Ir(111) with a quarter monolayer of O adsorbed at fcc hollows in a (2×2) pattern, surface Ir atom (bonded to O and 9 Ir, and to O of the adsorbate; 1.2 Å below the adsorbate-free surface's top heavy atom; one of 3 alike) beside reacted N2O (split into N2 (on Ir) and O (on Ir)), adsorbate coverage of 0.98 per nm² by r2SCAN+rVV10 (remark: other products may be lower) -> interatomic distance between bonded Ir and O atoms 2.06 Å, shortest Ir–Ir bond length 2.61 Å, longest Ir-Ir bond distance 2.85 Å, surface–adsorbate Ir–O bond length 2.06 Å